Formula & Space group & Case & Functional & Average surface formation energy [J m⁻²] & Average of the principal surface stresses (mean of both faces, tension positive) [N/m] \\
\hline
Ni$_5$Al$_3$(001) surface & No. 65 & Ni$_2$Al$_2$-terminated, with Ni$_3$Al beneath and, on the other side, Ni$_3$Al-terminated, with Ni$_2$Al$_2$ beneath & DFT-r2SCAN & 2.32 & 2.9 \\